DFT results

Co3Tl4In3 [No. 229] by DFT-PBE → net magnetic moment μ 0.3 μB per atom
γ′-Fe4C [No. 221] by LDA (VWN) → net magnetic moment μ 1.6 μB per atom
Li2Cr3VO8 [C2/m] by DFT-r2SCAN → net magnetic moment μ 0.2 μB per atom
Cs4Fe2O5 [No. 15] by DFT-r2SCAN → net magnetic moment μ 0.0 μB per atom
TiVO4 [No. 65], -0.5% (010) biaxial strain by DFT-PBE → net magnetic moment μ 0.2 μB per atom
Sr2ScRuO6 [R-3], on the lattice of Sr2LaRuO6 by AM05 → net magnetic moment μ 0.3 μB per atom
Fe13Mn3 [No. 123], +0.75% (001) biaxial strain by DFT-PBEsol → net magnetic moment μ 1.9 μB per atom
FePtNi6 [No. 123], ε = +3% along [110], all other strain components zero by DFT-PBE → net magnetic moment μ 0.9 μB per atom
MnRh2Lu [No. 225] by WC → net magnetic moment μ 1.1 μB per atom
MnV2As2O10 [No. 43] by PBE+U → net magnetic moment μ 0.5 μB per atom
Ir [No. 229] by DFT-PBEsol (remark: doubtful) → net magnetic moment μ 0.4 μB per atom
KMnAl10O17 [No. 160] by PBE+U → net magnetic moment μ 0.1 μB per atom
FePtPdNi [No. 25], +1.2% (001) biaxial strain by DFT-PBE → net magnetic moment μ 1.1 μB per atom
OsCrO4 [No. 12] by PBE+U → net magnetic moment μ 0.3 μB per atom
FeRhPtAl [No. 47] by RPBE → net magnetic moment μ 0.9 μB per atom
Ba2FeSnO6 [No. 65] by DFT-PBEsol → net magnetic moment μ 0.4 μB per atom